Formula, Symmetry, System, Theory, Remark, Result
FeCo₂Ni, R3m, "(11-20) slab, 3.7 Å thin film", HSE06, -, calculated energy band gap 0.00 eV
Ba₂GaAl₄Si₃, P-4m2, "neutral Ga on the Si site (4-fold site), 40-atom supercell", HSE06, doubtful, D(E) averaged from about 0.4 eV below to about 0.4 eV above E_F 0.262 states/eV per atom
Al₇P₄Sb₃, R3, "neutral missing Al atom (site 1 of 3), supercell size: 42 atoms, reference: pure elements", LAK, doubtful: it includes the strain energy of another functional's geometry, formation energy E_f 4.92 eV
Ti₅Pd, P4/mmm, "neutral Ti on the Pd site, in the titanium-rich limit, using a cell of 24 atoms", PBEsol, -, formation energy E_f 0.96 eV